DFT results

We ran r2SCAN+rVV10 on an unsupported (111) nanosheet comprising 5 cationic layers of orthorhombic Pca21-ZrO2 (bulk P along [001], H2O surface density of 3 per 46 Å² on each of the two faces) (remark: not checked against measurements; includes the effect of the field from its faces' net charge) and found that its excess stress per face along the cell's 7.17 Å edge (positive if tensile) is -1.16 N/m, its excess stress per face perpendicular to the cell's 7.17 Å edge (positive if tensile) is -0.03 N/m and its magnitude of the shear excess stress per face along the cell's 7.17 Å edge is 0.48 N/m.